Calculated properties

formula & symmetry & case & expt. & functional & remark & result \\
\hline
BiGeHOSe$_{3}$Sr & C2/m, no. 12 & - & - & r2SCAN+rVV10 & - & computed band gap of a free layer 0.75 eV \\
fcc Fe & Fm-3m & (110) surface & Fe (γ, Fm-3m): mean surface energy 2.1 J/m² (polycrystal) & r2SCAN & - & surface energy 2.38 J/m2 \\
La$_{2}$Ni$_{2}$S(01$\bar{1}$5) slab & R$\bar{3}$m, no. 166 & treated as non-magnetic & - & PBEsol & - & work function 2.99 eV \\
CrO$_{5}$P & P4/n, no. 85 & ion: H, by: interstitial, directions: 3 & - & a search for hops corrected in HSE06 (with a learned potential, which alone relaxed some or all structures) & - & migration barrier for interstitial H in all three directions, by HSE06 0.18 eV \\
Hf$_{3}$Li$_{4}$Mg$_{24}$O$_{40}$Zn$_{8}$ & P1, no. 1 & O vacancy & - & the study of a defect in DD-RSH-CAM (with r2SCAN's lattice and size correction) & - & defect's deepest level by DD-RSH-CAM, from the nearer band edge 3.02 eV; anion vacancy's donor level below the conduction-band bottom, by DD-RSH-CAM 2.80 eV \\
S$_{4}$Sb$_{3}$Ta$_{2}$ & P$\bar{1}$, no. 2 & - & - & r2SCAN+D4 & - & computed band gap 0.00 eV \\
Mg$_{4}$O$_{32}$PbSn$_{3}$Te$_{2}$Zn$_{14}$ & C2, no. 5 & - & - & HSE06 & - & magnetic moment 0.00 μB/atom \\
FeNi$_{2}$Pt$_{3}$ & Cmmm, no. 65 & - & - & r2SCAN & - & formation energy -0.25 eV/atom \\
GeLaRu(001) slab & P4/nmm, no. 129 & - & - & r2SCAN & - & work function 2.21 eV \\
Ir$_{2}$S$_{4}$Zn(101) slab & Pnma, no. 62 & differently terminated & - & r2SCAN & - & surface energy 0.87 J/m2 \\
Ba$_{3}$O$_{9}$RaSr(001) slab & I4mm, no. 107 & - & - & HSE06, with the vacuum from r2SCAN & - & ionisation energy by HSE06 at the most stable face 5.17 eV \\
discandium trisulfide & C2/m, no. 12 & - & Sc2S3 (Fddd): band gap 2.8 eV & r2SCAN+D4 & - & computed band gap 1.56 eV \\
Ac$_{3}$BiC & Pnma, no. 62 & - & - & r2SCAN & - & formation energy -0.49 eV/atom \\
CaYPd6B & R-3m & - & - & r2SCAN & - & volume 16.0 Å³/atom \\
Cu2ZnSiTeSe3 & Cm & - & - & r2SCAN & - & density 5.42 g/cm³; energy above competing phases 30 meV/atom; cohesive energy 3.38 eV/atom \\
Ag$_{2}$GaO$_{3}$ & C2/m, no. 12 & - & - & r2SCAN & - & bulk modulus 140 GPa \\
tetragonal zirconium(IV) oxide(201) slab & - & - & ZrO2 (tetragonal, P42/nmc): mean surface energy 0.9 J/m² (powder, nanostructure, surface enthalpy, nanocrystalline, area from XRD crystallite size, oxide melt solution calorimetry) & r2SCAN & - & surface energy 1.34 J/m2 \\
MgN$_{18}$Nb$_{35}$(20$\bar{1}$) slab & Cm, no. 8 & - & - & r2SCAN & - & surface energy 2.55 J/m2 \\
Lu$_{5}$O$_{54}$Pb$_{2}$Ta$_{17}$ & P1, no. 1 & - & - & r2SCANh & - & computed band gap with spin-orbit coupling 2.32 eV; density 9.13 g/cm³; energy above competing phases 42 meV/atom \\
KBaTiTaO6 & R3m & - & - & r2SCAN & - & formation energy -3.16 eV/atom \\
Ca$_{2}$Li$_{6}$O$_{6}$Pb & R$\bar{3}$, no. 148 & - & - & r2SCAN & - & shear modulus 61 GPa; Young's modulus 151 GPa \\
Li2Co12Ni7 & P2/m & - & - & r2SCAN & the magnetic order is undecided & magnetic moment 1.22 μB/atom \\
K$_{2}$O$_{3}$Zn$_{2}$ & P2$_{1}$/c, no. 14 & - & - & HSE06 & - & computed band gap 3.15 eV \\
Hf$_{4}$InS$_{8}$ & P$\bar{3}$m1, no. 164 & - & - & r2SCAN & - & volume 27.5 Å³/atom \\